DFT results

At the r²SCAN level, Au9Sr2Ba in R-3m, no. 166 shows a plasma frequency ωp of 3.78 eV, a root-mean-square Fermi velocity of 5.23 ×10⁵ m/s, a ρ·λ of 20.6 ×10⁻¹⁶ Ω m², a min. plasma freq. of 3.65 eV, a maximum plasma energy ħω_p of 4.01 eV and a resistivity scaling figure of merit ρλ for the best axis of 19.8 ×10⁻¹⁶ Ω m².
According to r²SCAN, Ir4RhY2Ge3 in P-4m2, no. 115 has a plasma frequency ωp of 2.65 eV, a root-mean-square Fermi velocity of 3.22 ×10⁵ m/s, a ρ·λ of 25.8 ×10⁻¹⁶ Ω m², a min. plasma freq. of 1.77 eV, a maximum plasma energy ħω_p of 2.99 eV and a resistivity scaling figure of merit ρλ for the best axis of 20.9 ×10⁻¹⁶ Ω m².
According to r²SCAN, NiPt9Al2 in P4/mmm has a plasma frequency ωp of 4.49 eV, a root-mean-square Fermi velocity of 3.51 ×10⁵ m/s, a ρ·λ of 9.60 ×10⁻¹⁶ Ω m², a min. plasma freq. of 3.85 eV, a maximum plasma energy ħω_p of 4.77 eV and a resistivity scaling figure of merit ρλ for the best axis of 8.52 ×10⁻¹⁶ Ω m².
According to r²SCAN, AuMn2C in P6_3/mmc, no. 194 has a plasma frequency ωp of 2.36 eV, a root-mean-square Fermi velocity of 2.64 ×10⁵ m/s, a ρ·λ of 25.8 ×10⁻¹⁶ Ω m², a min. plasma freq. of 1.85 eV, a maximum plasma energy ħω_p of 2.57 eV and a resistivity scaling figure of merit ρλ for the best axis of 21.5 ×10⁻¹⁶ Ω m².
At the r²SCAN level, Pt4Sc3 in R-3, no. 148 shows a plasma frequency ωp of 3.07 eV, a root-mean-square Fermi velocity of 4.04 ×10⁵ m/s, a ρ·λ of 22.6 ×10⁻¹⁶ Ω m², a min. plasma freq. of 2.98 eV, a maximum plasma energy ħω_p of 3.11 eV and a resistivity scaling figure of merit ρλ for the best axis of 22.5 ×10⁻¹⁶ Ω m².
At the r²SCAN level, BiPr2O2 in I4/mmm, no. 139 shows a plasma frequency ωp of 4.29 eV, a root-mean-square Fermi velocity of 10.8 ×10⁵ m/s, a ρ·λ of 28.8 ×10⁻¹⁶ Ω m², a min. plasma freq. of 0.22 eV, a maximum plasma energy ħω_p of 5.25 eV and a resistivity scaling figure of merit ρλ for the best axis of 19.2 ×10⁻¹⁶ Ω m².
At the r²SCAN level, SrFeNiP2 in I-4m2 shows a plasma frequency ωp of 2.81 eV, a root-mean-square Fermi velocity of 3.71 ×10⁵ m/s, a ρ·λ of 23.5 ×10⁻¹⁶ Ω m², a min. plasma freq. of 1.75 eV, a maximum plasma energy ħω_p of 3.22 eV and a resistivity scaling figure of merit ρλ for the best axis of 18.0 ×10⁻¹⁶ Ω m².
At the r²SCAN level, AlVRh2 in P4/mmm, no. 123 shows a plasma frequency ωp of 4.23 eV, a root-mean-square Fermi velocity of 4.54 ×10⁵ m/s, a ρ·λ of 13.4 ×10⁻¹⁶ Ω m², a min. plasma freq. of 3.29 eV, a maximum plasma energy ħω_p of 5.66 eV and a resistivity scaling figure of merit ρλ for the best axis of 8.08 ×10⁻¹⁶ Ω m².
According to r²SCAN, Rh5MoMg4 in P4/mmm, no. 123 has a plasma frequency ωp of 5.26 eV, a root-mean-square Fermi velocity of 5.45 ×10⁵ m/s, a ρ·λ of 10.1 ×10⁻¹⁶ Ω m², a min. plasma freq. of 3.72 eV, a maximum plasma energy ħω_p of 5.88 eV and a resistivity scaling figure of merit ρλ for the best axis of 8.11 ×10⁻¹⁶ Ω m².
At the r²SCAN+rVV10 level, RhLa2Te in R-3m, no. 166 shows a plasma frequency ωp of 3.62 eV, a root-mean-square Fermi velocity of 4.98 ×10⁵ m/s, a ρ·λ of 19.2 ×10⁻¹⁶ Ω m², a min. plasma freq. of 3.51 eV, a maximum plasma energy ħω_p of 3.82 eV and a resistivity scaling figure of merit ρλ for the best axis of 16.1 ×10⁻¹⁶ Ω m².
According to r²SCAN, Cu2Pd8Sb in C2/m, no. 12 has a plasma frequency ωp of 3.87 eV, a root-mean-square Fermi velocity of 4.24 ×10⁵ m/s, a ρ·λ of 16.3 ×10⁻¹⁶ Ω m², a min. plasma freq. of 3.42 eV, a maximum plasma energy ħω_p of 4.21 eV and a resistivity scaling figure of merit ρλ for the best axis of 14.4 ×10⁻¹⁶ Ω m².
According to r²SCAN, YPdSb in P63mc has a plasma frequency ωp of 1.11 eV, a root-mean-square Fermi velocity of 3.53 ×10⁵ m/s, a ρ·λ of 193 ×10⁻¹⁶ Ω m², a min. plasma freq. of 0.86 eV, a maximum plasma energy ħω_p of 1.22 eV and a resistivity scaling figure of merit ρλ for the best axis of 186 ×10⁻¹⁶ Ω m².